Calculated properties

HfCdN2 in R-3m, No. 166, (0001) biaxial strain, ε = -0.8% by r²SCAN -> E(ε) − E(0) 2.339 meV/atom, average in-plane stress (tensile positive) -3.738 GPa
Al2ScN3 in I-4m2, No. 119, [001] axis strained uniaxially by +2% by BEEF-vdW -> E(ε) − E(0) 2.115 meV/atom, uniaxial stress (tension positive) 2.995 GPa
ordered Cd0.5Zn0.5Se0.5Te0.5 in Pmm2, No. 25, (001) biaxial strain, ε = +2% by Stillinger-Weber (force field) -> E(ε) − E(0) 5.061 meV/atom, average in-plane stress (tensile positive) 1.436 GPa
ε-InSe, applied [1-100]–[0001] shear of +1.12% by rVV10 -> E(ε) − E(0) 0.116 meV/atom, shear stress σ_s 0.108 GPa
Si5C3Ge2 in I-4m2, No. 119, (001) biaxial strain, ε = +0.8% by r²SCAN (remark: doubtful) -> E(ε) − E(0) 1.097 meV/atom
Al5Ga2P4Sb3 in R3m, No. 160, (11-20) biaxial strain, ε = +4.5% by PBE0+SOC -> E(ε) − E(0) 44.85 meV/atom, average in-plane stress (tensile positive) 6.356 GPa
NiAs-type MgSe in P63/mmc, +2% biaxial strain in the (0001) plane by WC -> E(ε) − E(0) 7.084 meV/atom, average in-plane stress (tensile positive) 2.750 GPa
Cd4Hg2S3TeSe2 in Cm, -3.6% biaxial strain in the (001) plane, other dimensions held by r²SCAN -> E(ε) − E(0) 28.17 meV/atom, average in-plane stress (tensile positive) -4.754 GPa